Computed values

La5Te7 [C2/m, #12] | r2SCAN+rVV10 (remark: metallic, and in good metals electrons carry most of the heat) | Pugh's ductility index (B/G): 2.38 | longitudinal sound velocity: 3.53 km s⁻¹ | transverse acoustic velocity: 1.83 km s⁻¹ | average sound velocity: 2.05 km s⁻¹ | Debye temperature: 184 K | minimum lattice contribution to the thermal conductivity: 0.36 W m⁻¹ K⁻¹
BaYAu2Sb2 [P-3m1, #164] | r2SCAN+rVV10 | E_form: -0.97 eV atom⁻¹
Sc4Ru2CuSn [R-3m, #166] | DFT-r2SCAN | volume-specific absorption cross-section σ_abs/V of a small sphere in H₂O (400–700 nm): 15 μm²/μm³ | volume-specific absorption cross-section σ_abs/V of a small sphere in H₂O (700–1350 nm): 7.7 μm²/μm³
Y5Ru2In2 [Cmce] | DFT-r2SCAN | average volume per atom: 25.7 Å³ per atom
Zr6CN2 [P-31m, #162] | DFT-r2SCAN | ε″ (interband, 0.5 eV): 22 | ε″ (interband, 0.75 eV): 26 | ε″ (interband, 1 eV): 26 | ε″ (interband, 1.25 eV): 20 | ε″ (interband, 1.5 eV): 17 | ε″ (interband, 2 eV): 16
ScCu2Zn4 [I4/mmm, #139] | DFT-r2SCAN | D(EF): 0.32 per eV per atom
La2Ni4GaAl [P-3m1, #164] | DFT-r2SCAN | La 5d electron count per atom (filled states): 2.2 | centre of gravity of the occupied La 5d states with respect to the Fermi energy: -2.45 eV | La 4f electron count per atom (filled states): 0.2 | centre of gravity of the occupied La 4f states with respect to the Fermi energy: -1.76 eV | Ni 3d electron count per atom (filled states): 8.9 | centre of gravity of the occupied Ni 3d states with respect to the Fermi energy: -1.94 eV
Rb3Ag2HP4O14 [P-1, #2] | DFT-HSE06 | max abs(m) in Ag atomic spheres: 0.55 μB
La2Pd4Zn3 [Cmce, #64] | DFT-r2SCAN | reflectance at 450 nm: 47 % | reflectance at 550 nm: 50 % | reflectance at 633 nm: 53 % | reflectance at 650 nm: 54 %
KPbAcO3 [P2_1/m, #11] | r2SCAN+rVV10 | energy spacing of the two uppermost valence bands: 0.00 eV
NH4BAsO4F [Cc, #9] | r2SCAN+rVV10 | N 2p electron count per atom (filled states): 4.2 | centroid of the occupied N 2p PDOS (E_VBM = 0): -5.82 eV | H 1s electron count per atom (filled states): 0.5 | centroid of the occupied H 1s PDOS (E_VBM = 0): -5.91 eV | B 2p electron count per atom (filled states): 1.0 | centroid of the occupied B 2p PDOS (E_VBM = 0): -5.34 eV
Cr2TiSe4 [C2/m, #12] | DFT-r2SCAN | elastic tensor component C46: 5.1 GPa